Computed values

According to rev-vdW-DF2, Al/Ru-terminated RuAl(110) with adsorbed RuO2 has a minimum Ru-Ru bond length between adsorbate and surface of 2.25 angstrom, a shortest Ru–Al bond length between adsorbate and surface of 2.42 angstrom, a shortest O–Al bond length between adsorbate and surface of 1.83 angstrom, a shortest O–Ru bond length between adsorbate and surface of 2.06 angstrom and a r_max(Ru–O), adsorbate-internal bonds of 2.19 angstrom.